DFT results

| formula | system | theory | remark | average Born effective charge of Na along the a axis [e] | mean Na BEC along b [e] | average dynamical effective charge of sodium in the c direction [e] | average Born effective charge of Ti along the a axis [e] | mean Ti BEC along b [e] | average dynamical effective charge of titanium in the c direction [e] |
|---|---|---|---|---|---|---|---|---|---|
| Ruddlesden-Popper Sr5Ti4O13 with 1 La for Sr and 1 Na for Sr in 2 formula units | lowest arrangement found, stress-free, space group P1, the ideal Ruddlesden-Popper cell's axes a ≤ b | PBEsol on r2SCAN+rVV10 geometries | not checked against measurements | 1.11 | 1.11 | 1.42 | 6.88 | 6.88 | 5.70 |